tetragonal V-Cr-Cu compound V2CrCu (P4/mmm) by RPA@r²SCAN -> formation energy from the elements 0.09 eV per atom
monoclinic barium strontium oxide BaSr4O5 (C2/m) by PBEsol+D3 (remark: doubtful: it includes the strain energy of another functional's geometry) -> formation energy from the elements -3.01 eV per atom